DFT results

Formula & Space group & Case & Functional & Energy of formation [eV] \\
\hline
Mg2YSnN & P4/mmm & neutral Mg-on-Y antisite, 30-atom simulation cell, with respect to the elemental phases & PET-OMat-S (machine-learned potential) & 1.80 \\